Simulation summary

PBEsol predicts that the (11-20) surface of AlB2P3 (P3m1) (6.8 Å film) (remark: doubtful: it includes the strain energy of another functional's geometry) has a γ_surf of 1.03 J m⁻².
revPBE predicts that a (010) slab of As1 Nb1 P1 Ta1 (Imm2, No. 44) (6.8 Å film) (remark: doubtful: it includes the strain energy of another functional's geometry) has a γ_surf of 2.24 J m⁻².
PBE gives a (100) slab of C1 Hf1 Ti1 (Cmmm, No. 65) (10.6 Å film) a γ_surf of 2.19 J m⁻².
PBE gives a (001) slab of C3 Ta2 V1 (Immm, No. 71) (9.3 Å film) a γ_surf of 3.43 J m⁻².